Formula  Space group  Case  Method  Remark  Formation energy [eV]
In$_{2}$AlP$_{2}$As  #8  neutral Al vacancy defect (next to 1 As and 3 P), 36-site supercell, all Δμ = 0 relative to the elemental phases  PBEsol  -  3.36
In$_{3}$GaAl$_{3}$P$_{7}$  #8  neutral P vacancy defect (site 7 of 7), 42-site supercell, all Δμ = 0 relative to the elemental phases  SevenNet-0 (machine-learned potential)  doubtful  1.25
TaSn2Se6  -  neutral Se vacancy (next to 1 Sn and 2 Ta) in a sheet, 27-atom cell, from the pure elements  r²SCAN  -  1.55
ZrNi$_{3}$Ge$_{2}$Si$_{2}$  #6  neutral antisite Ni on the Zr sublattice, 32-site supercell, all Δμ = 0 relative to the elemental phases  HSE06  doubtful: it includes the strain energy of another functional's geometry  2.20